DFT results

Within r²SCAN, the platinum manganese lead oxide PtMnPb2O6 in #148 is found to have a density of states within about 0.2 eV of the Fermi energy of 0.239 states/eV per atom, a DOS spin polarization near EF of 54.46 % and a largest local spin magnetic moment μ_spin of 3.193 μB.
Within LDA, Zr4CrN5 in R-3m (+3.6% uniaxial strain along [0001]) is found to have a density of states within about 0.2 eV of the Fermi energy of 0.315 states/eV per atom, a DOS spin polarization near EF of -12.24 % and a largest local spin magnetic moment μ_spin of 1.959 μB.